Compound; Symmetry; Case; Method; Average bond length from Cu to its 4 closest atoms [Å]; Average bond length from Li to its 4 closest atoms [Å]
Br1 Cl1 Cu1 Li1; Pm; 1/1 superlattice; GGA-PBEsol; 2.372; 2.413